Zn single atom on suspended monolayer h-BN with a single V_N defect / r2SCAN+rVV10 (remark: this method missed its lab check) / E_ads at the most favorable site, referenced to the isolated atom, positive for binding 0.52 eV / penetration transition-state energy vs. free atom 2.81 eV / relative energy of the deepest site (zero: Zn atom in its bulk) 1.17 eV / relative energy of the pass-through transition state (zero: Zn atom in its bulk) 4.50 eV / energy at the global minimum site vs. adatom on the pristine sheet -0.38 eV / saddle-point energy for permeation through the sheet, relative to an adatom on the pristine sheet 2.95 eV
wurtzite-structure AlN with 6.25% cation-site occupancy by silicon and 2.08% charge-compensating metal-site vacancies, (0001) film, biaxial strain ε = -2%, one quasi-random cation arrangement in an Al44Si3N48 cell / r2SCAN+rVV10 (remark: not checked against measurements) / static dielectric tensor component ε_11 = ε_22 at constant strain (3 ∥ c) 7.65 / static dielectric constant along c at fixed strain 8.97